PBE+D3(BJ) gives an atomically thin sheet of orthorhombic BiSbS2I2 (space group No. 26) (2 layers) a valence band maximum below the vacuum level of 6.2 eV.

r2SCAN meta-GGA gives a Se_F center in fluorite CaF2 (1 in 16) a total magnetization of the cell of 1 μ_B and a largest local magnetic moment (spin contribution) of 0.483 μ_B.

PBE0@PBE gives a (100) film of GeSiN2O (about 10 Å thick (on the ordered crystal's own axes)) an electron affinity χ of 3.0 eV.

rev-vdW-DF2 predicts that monoclinic ordered Sn0.5Ge0.5Sb2Te4 (space group No. 12) has a volume per atom of 32 Å³/atom.

DFT (PBE) gives the (111) face of cubic Tl2SnCl6 (space group No. 225) (5.9 Å film) an electron affinity χ of 4.6 eV.

r2SCAN+rVV10 predicts that Na substituting for Mg in β-MgCl2 (space group P-3m1) (1 in 9) has a calculated largest eigenvalue gap in the neighborhood of the Fermi level of 6.149 eV and a calculated highest occupied to lowest unoccupied eigenvalue gap of 0.000 eV. In the lab, undoped MgCl2 (R-3m) shows a band gap of 9.2 eV.

DFT (PBE) gives a N_S center in rock-salt BaS (space group No. 225) (12.5% N) a total magnetization of the cell of 1 μ_B.

DFT (PBE) predicts that the (010) surface of TaNbAsP (space group Imm2) (3.4 Å film) has a valence band maximum below the vacuum level of 4.8 eV.

DFT (PBE) gives the (010) face of orthorhombic GaAl2P2As (space group No. 44) (11.7 Å film) (remark: doubtful: it includes the strain energy of another functional's geometry) a surface energy γ of 0.9 J/m².

r2SCAN meta-GGA gives the (100) face of tetragonal HfO2 (9.0 Å film) (remark: doubtful: it includes the strain energy of another functional's geometry) a surface energy γ of 1.8 J/m².

r2SCAN meta-GGA predicts that the (100) surface of RuNi2Al3 (space group Cmmm) (8.1 Å film) has a density of electronic states g(E) within roughly 0.2 eV on either side of the Fermi level of 0.531 states/eV per atom.

HSE06@PBE gives the (11-20) face of trigonal SrMg2Bi2 (space group No. 164) (7.3 Å film) a calculated energy gap of 1.0 eV.

DFT (PBE) predicts that rhombohedral ordered InP0.5As0.25Sb0.25 (space group No. 160) has a cell parameter a of 4.371 angstrom and a cell parameter along the c axis of 42.97 angstrom.

LDA (VWN) gives trigonal ordered MoSSe0.25Te0.75 (space group No. 156) a density of electronic states g(E) within roughly 0.4 eV on either side of the Fermi level of 0.086 states/eV per atom.

DFT (PBE) predicts that CoCuAl2 (space group P4/mmm) has a volume per atom of 12 Å³/atom.

DFT (PBEsol) predicts that a V_Ti⁰ center in tetragonal TiNbRu2 (space group No. 123) (32-atom cell, from the pure elements) has a formation enthalpy of 2.1 eV.

r2SCAN meta-GGA predicts that orthorhombic In5Al2P6As (space group No. 44) has a formation energy of -0.5 eV per atom.

DFT (PBE) gives the (111) face of damiaoite (PtIn2) (14.9 Å film) a surface energy γ of 0.7 J/m².

DFT (PBEsol) gives the (11-20) face of hexagonal ZrSiC2 (space group No. 186) (8.2 Å film) a valence band maximum below the vacuum level of 3.7 eV.

DFT-LDA predicts that an atomically thin sheet of monoclinic HfSnS2Se2 (space group No. 10) (1 layer) (remark: doubtful) has an electron work function of 6.4 eV.

SevenNet-l3i5 (machine-learned potential) gives the (100) face of tetragonal RhNiAs (space group No. 129) (5.3 Å film) a surface energy γ of 1.2 J/m².

PBE+D3(BJ) predicts that a V_S⁰ center (site 3 of 3) in monoclinic ordered Hf0.5Zr0.5S1.5Se0.5 (space group No. 6) (24-atom cell) has a mean outward NN displacement Δr around the defect of 0.341 angstrom and a largest atomic shift in the host crystal of 0.347 angstrom.

PET-OMAD-S (machine-learned potential) gives hexagonal ordered CsZnCl1.5Br1.5 (space group No. 187) a volume per atom of 29 Å³/atom.

PET-OMat-S (machine-learned potential) predicts that Fe2CoNi3 (space group C2) (remark: without LO-TO splitting) has a highest Γ-point phonon frequency of 283 cm-1.

PET-OMat-S (machine-learned potential) predicts that NaGeN (space group P63mc) has a formation energy of -0.2 eV per atom.

PBE+D4 gives the (110) face of fluorite-type Al2Cu (6.1 Å film) (remark: doubtful) a density of electronic states g(E) within roughly 0.2 eV on either side of the Fermi level of 0.414 states/eV per atom.

r2SCAN+D3(BJ) predicts that monoclinic Sb3GaSeS3Te2 (space group No. 8) has an average interlayer spacing of 9.350 angstrom.

DFT-LDA gives the (110) face of monoclinic NbAs2 (space group No. 12) (9.3 Å film) an electron work function of 5.1 eV.

PET-OMat-S (machine-learned potential) gives a neutral Co-on-Ni antisite (site 1 of 2) in CoNi3Si8 (space group Pmmm) (24-atom cell, from the pure elements) a formation enthalpy of -0.4 eV.

r2SCAN meta-GGA gives the (010) face of monoclinic BaAu2PbO4 (space group No. 12) (7.6 Å film) (remark: doubtful: it includes the strain energy of another functional's geometry) a surface energy γ of 0.4 J/m².

DFT (PBE) predicts that a Zr_Hf center in trigonal HfTaNbC3 (space group No. 164) (1 in 6) has a density of electronic states g(E) within roughly 0.4 eV on either side of the Fermi level of 0.278 states/eV per atom.

DFT-LDA gives the (11-20) surface of InGaAsP (space group P3m1) (6.2 Å film) an electron affinity χ of 4.6 eV.